[r²SCAN] LaC6N9 (space group Cmcm), (010) slab, N-terminated, with 2 C beneath: filled surface states above valence top = 0.21 eV, tensile surface stress averaged over directions = 0.2 N/m